Simulation summary

crystal; space group; functional; computed bandgap energy [eV]
Cs2AgAu; Fm-3m; HSE06; 0.25